Crystal & System & Theory & Remark & Thermodynamic transition level ε(+2/+1) referenced to the valence band maximum of monoclinic HfO$_{2}$ [eV] & Thermodynamic transition level ε(+1/0) referenced to the valence band maximum of monoclinic HfO$_{2}$ [eV] \\
\hline
near-interface V_O, monoclinic HfO$_{2}$(001) on amorphous SiO$_{2}$ & defect depth 0.8 Å from interface 2, host m-HfO$_{2}$ & TASK & one site in one model; a metastable level in HSE06; the defect moves or rebonds away from this site; the same calculation in HSE06 missed its lab check & 4.14 & 4.07 \\